Computed values

Al(CH₃)₃ on NiAl(110) with mixed Al/Ni termination and an iPr-dad precoverage of 1.2 per nm², 1.64 nm² cell, iPr-dad: 1,4-diisopropyl-1,4-diazabutadiene
functional: rev-vdW-DF2
adsorbate net charge from Bader charge analysis: -0.15 e
work function change upon adsorption, ΔΦ: 0.26 eV
top harmonic vibrational frequency of the adsorbed species: 3005 cm-1

SiH₂CH₃ on Si-terminated tetragonal MoSi₂(112) with 5.6 preadsorbed I atoms per nm², 1.24 nm² cell
functional: rev-vdW-DF2
remark: the layer rearranges into a higher form than its reference, and a lower one may exist; the search may have missed a lower arrangement of the layer
adsorbate net charge from Bader charge analysis: -0.25 e
work function change upon adsorption, ΔΦ: -0.16 eV
top harmonic vibrational frequency of the adsorbed species: 3035 cm-1

OH/Ir(100) adsorption system
functional: rev-vdW-DF2
adsorbate net charge from Bader charge analysis: -0.40 e
work function change upon adsorption at one adsorbate per 1.19 nm²: -0.16 eV
top harmonic vibrational frequency of the adsorbed species: 3562 cm-1

Rh(CH₂CHCH₂)₃ adsorbed on CO-precovered Rh(211) with 7.3 CO per nm², 1.78 nm² cell
functional: rev-vdW-DF2
remark: an adsorbed state may be short-lived
adsorbate net charge from Bader charge analysis: 0.29 e
work function change upon adsorption, ΔΦ: -0.74 eV
top harmonic vibrational frequency of the adsorbed species: 3132 cm-1

AlH3(N(CH3)3) adsorbed on Mo(110) precovered with 3.6 N(CH3)2 per nm², 1.12 nm² cell
functional: rev-vdW-DF2
remark: the layer rearranges into a higher form than its reference, and a lower one may exist; it may split as it lands
adsorbate net charge from Bader charge analysis: -0.08 e
work function change upon adsorption, ΔΦ: -0.95 eV
top harmonic vibrational frequency of the adsorbed species: 3052 cm-1